Computed values

ordered Cd0.25Hg0.75Se (P-43m)
functional: HSE06
remark: doubtful: it includes the strain energy of another functional's geometry
ΔH_mix relative to HgSe (F-43m) and CdSe (F-43m): 9.538 meV/atom